First-principles data

Task: estimate the rev-vdW-DF2 result for the F-transfer step from adsorbed PF₃ to the Mo(110) surface, PF₃* → PF₂* + F* (remark: not checked against measurements).
Answer: ΔE of reaction with adsorbates at infinite separation -1.04 eV

Q: What does LAK give for LiTi₃S₆ (space group P-3m1) (after r2SCAN structural relaxation) (remark: without dispersion, so weakly bound layers or chains may lie too far apart)?
A: The (ρ₀λ)_a, constant mean free path is 20.8 ×10⁻¹⁶ Ω m², the resistivity–mean free path product for transport along c, constant-λ approximation is 1120 ×10⁻¹⁶ Ω m² and the ρ0λ from the directionally averaged conductivity in the constant-mean-free-path approximation is 30.9 ×10⁻¹⁶ Ω m².

Task: estimate the detailed balance with unit sticking on r2SCAN+rVV10//rev-vdW-DF2 result for CH3C(CH2)CH3 adsorbed on Al-terminated θ-CuAl2(001) (remark: the same calculation in rev-vdW-DF2 missed its lab check on binding energies).
Answer: log₁₀ of the desorption rate coefficient in s⁻¹ at 200 °C 5.6, log₁₀ of the desorption rate coefficient in s⁻¹ at 300 °C 7.7 and log₁₀ of the desorption rate coefficient in s⁻¹ at 400 °C 9.1

Q: What does PBEsol (partly with r2SCAN force constants) + T-matrix and Boltzmann transport give for As on a lattice site in diamond-cubic Ge (defect charge +1, carrier-phonon scattering not included) (remark: the same calculation in r2SCAN missed its lab check on dopants that give free carriers; the host's gap nearly or wholly closes in this functional)?
A: The defect concentration at which κ_latt(300 K) is 10% below its defect-free value is 3.3e+20 per cm³.

Q: What does r²SCAN give for a Zn atom (neighbours O at 1.97, 2.01, 2.06 and 2.08 Å; nearest metal Ga at 2.84 Å; 2.54 Å from the defect) at an O vacancy (charge +2; the missing O was bonded to 2 In and 2 Zn; nearest metals In at 2.4 Å, Zn at 2.4 Å, In at 2.4 Å, Zn at 2.5 Å and Zn at 3.2 Å) in amorphous InGaZnO₄ cooled from the melt at 270 K/ps (remark: not checked against measurements; a learned potential made the glass; without the cell's charged background, about 0.2 eV higher per unit of positive charge; with the core hole its sign may differ)?
A: The initial-state ΔBE(Zn 1s) vs. the Zn mean in the defect-free film is 0.72 eV and the Zn 1s binding energy shift without final-state effects, relative to the same atom in the absence of the defect is 0.37 eV.

Q: What does r²SCAN give for P in bcc W (at the Σ7 (321)[-111] STGB) (interstitial occupancy, solute areal density of 1.06×10¹⁴ cm⁻²)?
A: The d_min(P-W) is 2.30 Å, the net Bader charge of the P solute atom is -1.23 e and the extra boundary-normal displacement of the grains compared with the clean boundary (positive = expansion) is 0.12 Å.

Task: estimate the ωB97M-V//ωB97X-D3(BJ) result for gaseous FeBr(CO)2 (name: bromodicarbonyliron) (remark: a ground state's spin is unsure).
Answer: ΔE for cation relaxation from the neutral equilibrium structure -0.49 eV

Task: estimate the r2SCAN+rVV10 result for the reaction O-H* + Mo(NtBu)2(NMe2)2 → O-Mo(NtBu)2(NMe2)* + HNMe2 (Mo(NtBu)2(NMe2)2 = bis(tert-butylimido)bis(dimethylamido)molybdenum) at a full inhibitor layer of acetic acid (bound by AcOH + OH* → C2H3O2* + H2O; 3.4 per nm²), less one molecule per cell, on a-SiO₂ with a surface OH coverage of 4.1 per nm² (cell footprint 1.45 nm²) (remark: not checked against measurements; one patch of a glass that a learned potential made; the separated products may be too high; the slab has a lower form).
Answer: energy of the separated products relative to the separated reactants -0.83 eV

Task: estimate the r2SCAN-D4/SMD//B3LYP-D4 with no outer waters result for the aqueous conversion of [Hf(C2H4NO2)(OH)4]⁻ (distorted octahedral, singlet, ligand bound by 1 amine N and 1 carboxyl O) to [Hf(C2H4NO2)(OH)4(H2O)]⁻ (octahedral, singlet, ligand bound by 1 carboxyl O) (balanced by liquid water; ligand, in any protonation state: glycinate) (remark: not checked against measurements).
Answer: standard Gibbs energy change at 25 °C 19.1 kJ/mol

Q: What does HSE06 on r2SCAN+rVV10 geometries give for wurtzite AlN with Ti on 4.17% of the cation sites and C on 4.17% of the anion sites (stress-free, one quasi-random Al46Ti2C2N46 cell, lowest unconstrained path found for polarization reversal in 48 formula units)?
A: The calculated Eg (at the transition state) is 4.68 eV.

Q: What does scalar-relativistic ωB97M-V give for an isolated pair of neutral Zn and W atoms (lowest electronic state found, head-on collision, by centre-of-mass energy) (remark: not checked against measurements)?
A: The classical turning point at 300 eV is 0.872 Å, the classical turning point at 1000 eV is 0.655 Å and the classical turning point at 3000 eV is 0.4805 Å.

Q: What does B3LYP-D4/C-PCM give for the second transition state in the aqueous cleavage of the Si-H bond of Si(OSiH3)3-H (a cluster model of silicon's native oxide) by acid hydrolysis with H3O⁺ (3 further explicit waters, etchant at 1 mol/L, associative path; at this point: Si-H breaks and 2 H transfers)?
A: The Si–H distance to the leaving group is 1.680 Å and the magnitude of the imaginary frequency ν‡ is 810 1/cm.

Task: estimate the HSE06 (partly with r2SCAN force constants) + T-matrix and Boltzmann transport result for substitutional Er on the Ga site in β-Ga₂O₃ (space group C2/m) (octahedral Ga site, neutral charge state, defect concentration 1 × 10²⁰ cm⁻³, directionally averaged) (remark: the same calculation in r2SCAN missed its lab check).
Answer: 200 K lattice thermal conductivity 19.1 W/mK, 400 K lattice thermal conductivity 9.61 W/mK and 600 K lattice thermal conductivity 6.61 W/mK

Q: What does HSE give for a N interstitial in β-Si₃N₄ (total magnetization (μB): 1 for q = -2, 0 for q = -3, metastable minimum for q = -2) (remark: one charge is never the lowest (negative U); an unsure charge correction)?
A: The ΔQ in the one-dimensional configuration coordinate diagram (-2/-3) is 1.47 amu^½ Å and the largest atom displacement on changing charge state, -2/-3 is 0.12 Å.

Q: What does optB88-vdW on rev-vdW-DF2 geometries give for an ordered monolayer of the carboxylic acid C19H38O2 (R-COOH → RCOO* + ½ H2, R = octadecyl) on clean Cu(111) single-crystal surface (1-molecule cell, 4.55 molecules/nm²) (remark: not checked against measurements)?
A: The reaction energy per molecule relative to the uncoated surface and gas-phase molecules (negative = favorable) is -2.81 eV.

Q: What does r2SCAN ΔSCF on r2SCAN+rVV10 geometries give for a Si atom (in C6H16NSi; bonded to 2 H and N, and to O of the surface) of reacted SiH3(NiPr2) (split into C6H16NSi (on O) and H (on Hf)) on pristine (-111) facet of m-HfO₂ (surface coverage 0.76 nm⁻²) (remark: not checked against measurements; other products may be lower)?
A: The Si 2p3/2 core-level shift with respect to gaseous SiH₃(NiPr₂) (its Si bound to 3 H and N) is 0.23 eV, the initial-state part of the Si 2p3/2 shift (relative to Si bonded to 3 H and N in gaseous SiH3(NiPr2)) is 1.45 eV and the final-state (screening) part of the Si 2p3/2 shift (relative to Si bonded to 3 H and N in gaseous SiH3(NiPr2)) is -1.22 eV.

Q: What does rev-vdW-DF2 give for the reaction Ti(N(CH3)2)2(CH3)Cl* → Ti(N(CH3)2)2Cl* + CH3* on Al-terminated Al3Ti(110) (remark: this method puts whole depositions too far uphill)?
A: The ΔE of reaction with adsorbates at infinite separation is -0.07 eV.

Task: estimate the DD-r2SCAN result for substitutional Zn on the Si site in Si₂N₂O (space group Cmc2₁) (total magnetization (μB): 3 for q = +1, 2 for q = 0, metastable minimum for q = 0) (remark: the spin is unsure; such values missed their lab check).
Answer: vertical emission energy for radiative capture of an electron by the defect in charge state +1 5.55 eV, Franck-Condon photoionization energy for electron release from charge 0 7.60 eV, vertical photoluminescence energy for hole capture at charge 0 0.45 eV and vertical photoionization energy for hole emission from charge state +1 2.50 eV

Task: estimate the r²SCAN result for a Zn atom (bonded to 4 O; 3.33 Å from the defect) at an O vacancy holding two H (charge +2; as one H on metal and a hydroxyl; the missing O was bonded to 1 In, 1 Ga and 1 Zn; nearest metals Zn at 1.7 Å, Ga at 2.0 Å, In at 2.8 Å, Zn at 3.3 Å and Zn at 3.3 Å) in non-crystalline In–Ga–Zn oxide with [In]:[Ga]:[Zn] = 5:1:6 (remark: not checked against measurements; a learned potential made the glass; without the cell's charged background, about 0.2 eV higher per unit of positive charge; with the core hole its sign may differ).
Answer: initial-state ΔBE(Zn 1s) vs. the Zn mean in the defect-free film -0.14 eV and Zn 1s binding energy shift without final-state effects, relative to the same atom in the absence of the defect -0.25 eV

Task: estimate the ωB97M-V//PBE0-D3(BJ) result for the gas-phase reaction GaCl2(acac) → GaCl2 + acac (acac: acetylacetonato) (remark: not checked against measurements).
Answer: bond dissociation enthalpy (BDE) at 298 K 430.8 kJ/mol, ΔrG (298 K, 1 bar) 367 kJ/mol, ΔrG (500 K, 1 bar) 322 kJ/mol and ΔrG (700 K, 1 bar) 278 kJ/mol

Task: estimate the r2SCAN + Boltzmann transport with a constant relaxation time result for Ni3B (space group Pnma) (r2SCAN structure, axes c < a < b) (remark: this method missed its lab check on Hall coefficients for a constant mean free path; a component's sign depends on the scattering that is assumed).
Answer: low-field Hall coefficient R0 for H ∥ a at T = 295 K 0.170 ×10⁻¹⁰ m³/C, 295 K ordinary Hall coeff. (low field, B along b, − for electrons, + for holes) -0.430 ×10⁻¹⁰ m³/C, ordinary Hall coefficient R0 in the low-field limit (T = 295 K, H ∥ c, negative for electrons) -2.00 ×10⁻¹⁰ m³/C and ordinary ⟨RH⟩ (295 K, B → 0, orientation average) -0.753 ×10⁻¹⁰ m³/C

Task: estimate the HSE result for Rh in an interstitial position in 4H-SiC (space group P6₃mc) (lowest-energy structure taken separately for each charge) (remark: the spin is unsure; not checked against measurements).
Answer: min eig(Pij), elastic dipole tensor, q = +1, EF − E_VBM = 0 (positive for expansion) 14.5 eV, middle of the three eigenvalues of the elastic dipole P, charge state q = +1, Fermi level pinned at the VBM, P > 0 for expansion 24.4 eV and highest principal component of the elastic dipole tensor, P_max (charge state +1, Fermi level at the valence band maximum, positive for expansion of the host) 24.4 eV

Task: estimate the RPBE result for the Cu adatom on pseudomorphic 2 ML Pd/Ru(0001) (remark: not checked against measurements; the added element's arrangement is assumed).
Answer: lowest hopping diffusion barrier 0.090 eV

Task: estimate the ωB97M-V/SMD//B3LYP-D4 result for the TS3 structure on the Si–O cleavage pathway of SiF₃-OSi(OH)₃ (a molecular model of SiO₂) reacting with H₃PO₄ in water (3 further explicit waters, etchant at 1 mol/L, associative path; at this point: H transfer).
Answer: Si-O Wiberg bond order (bond to the leaving group) 0.41, intrinsic atomic orbital (IAO) charge on the Si center 1.96 e and leaving O atom charge (IAO) -0.89 e

Q: What does r2SCAN+rVV10 give for platinum cluster (n = 5) on a bare AlN(10-10) substrate (adsorbed without reacting with the surface) (remark: this method missed its lab check; a larger cell may hold a lower, longer shape)?
A: The energy of the heaped or upright form less the flat-lying form is 0.23 eV.

Q: What does rev-vdW-DF2//r2SCAN+rVV10 give for the reaction OH(surface) + HBr(g) → Br(surface) + H2O(g) on bromine-exchanged hydroxylated α-Al₂O₃(0001) (15.3 bridging OH nm⁻², 5.1 nm⁻² of them replaced by Br) (simulation cell with a 1.37 nm² cross-section parallel to the surface) (remark: not checked against measurements; a rebuilt layer, which a real surface needn't reach)?
A: The coverage-averaged reaction energy, 0 → this coverage is 0.36 eV and the mean energy of reaction for raising the coverage from 0.7 per nm² to this value is 0.37 eV.

Task: estimate the PBE0-D3(BJ)//ωB97X-D3(BJ) result for the dissociation of an isolated HfCl₂(NH₂)₂ molecule into HfCl(NH₂)₂ and Cl⁻ upon capture of a free electron (remark: not checked against measurements).
Answer: thermochemical onset at 0 K 1.79 eV

Task: estimate the optB88-vdW//rev-vdW-DF2 result for the dissociation of adsorbed cyclo[CH(SiCl)CHCHCHCH] into adsorbed Cp and SiCl on the Si-terminated C49-TiSi₂(021) surface (lattice parameters a < c < b) (remark: not checked against measurements).
Answer: ΔE of reaction with adsorbates at infinite separation -0.01 eV

Task: estimate the r2SCAN-D4//ωB97X-D3(BJ) result for the gas-phase ion-pair formation e⁻ + Br2 → Br⁺ + Br⁻ + e⁻ (parent molecule: bromine) (remark: not checked against measurements).
Answer: thermochemical onset at 0 K 10.47 eV

Task: estimate the HSE06+rVV10 on r2SCAN+rVV10 geometries result for a lone calcium (Ca) atom on free-standing monolayer hexagonal BN with a single B vacancy whose 3 surrounding atoms are O-substituted (remark: the same calculation in r2SCAN+rVV10 missed its lab check).
Answer: binding strength at the deepest site, measured from the isolated atom (positive if bound) 0.61 eV, energy of the transition state for crossing the sheet, with the free atom as zero 2.35 eV, energy relative to an adatom on the pristine sheet at its deepest site -0.39 eV and ΔETS for passing through the sheet (ref. adatom on pristine sheet) 2.57 eV

Task: estimate the GGA-PBEsol result for polar orthorhombic (Pca21) HfO₂ with Ba on 6.25% of the cation sites and compensating vacancies on 3.12% of the O sites (coherently strained (001) film, +2% biaxial, disorder represented by one Hf₃₀Ba₂O₆₂ quasirandom cell, single ferroelectric domain, 1-axis long, 3-axis parallel to the fluorite-referenced polarization) (remark: not checked against measurements).
Answer: e33 piezoelectric coefficient -2.14 C/m², e31 piezoelectric coefficient -3.06 C/m², e32 piezoelectric coefficient -2.37 C/m², e15 piezoelectric coefficient -0.91 C/m² and e24 piezoelectric coefficient 0.15 C/m²

Task: estimate the r2SCAN+rVV10 result for bis(ethylcyclopentadienyl)ruthenium adsorbed on a full inhibitor layer of butanethiol (bound by BuSH + OH* → C4H9S* + H2O; 5.6 per nm²) on Cu₂O(100) with 5.6 bridging OH per 100 Å² (model for the native oxide on copper) (cell footprint 1.43 nm²) (remark: not checked against measurements; crowded by its periodic images).
Answer: adsorption energy of the intact molecule, negative when bound -0.52 eV